First-principles data

| crystal | system | method | remark | quadrupole coupling C_Q of ²H [MHz] | field-gradient asymmetry η |
|---|---|---|---|---|---|
| low-density amorphous structure of InGaZnO4 at 4.75 grams per cubic centimetre | H atom (neighbours Ga at 1.57 Å (which has 3 O), In at 2.17 Å (4 O); nearest O at 2.62 and 2.69 Å; H at 2.27 Å) at an O vacancy holding two H (charge 0; as two H on metals; the missing O was bonded to 2 In and 1 Ga; nearest metals Ga at 1.9 Å, In at 2.3 Å, In at 2.3 Å, In at 3.5 Å and Zn at 4.0 Å) | r²SCAN | such values missed their lab check, which had only other elements; a learned potential made the glass | 0.073 | 0.27 |